LiTa2S4 in P-3m1 was studied in PBEsol, where its ωln equals 18.2 meV, its London magnetic penetration depth of the defect-free crystal equals 87 nm, its coherence length ξ of the defect-free superconductor equals 472 nm and its λ × mean-squared phonon energy equals 251 meV².
Within PBEsol, Tc₃Ti in Fm-3m is found to have an ωln of 16.8 meV, a London magnetic penetration depth of the defect-free crystal of 60 nm, a coherence length ξ of the defect-free superconductor of 22 nm, a Fermi-surface variation of the superconducting energy gap Δ of 55 % and a λ × mean-squared phonon energy of 341 meV².